DFT results

Bi$_2$Sb$_2$Se$_3$ (#166) / r²SCAN+D4 / formation energy per atom: -0.30 eV per atom
FeCoNi$_4$ (#47) / r2SCAN / density: 9.01 g/cm³ / decomposition energy (negative if stable): 45 meV per atom / cohesive energy E$_c$: 4.72 eV per atom / total DOS at the Fermi energy: 0.70 per eV per atom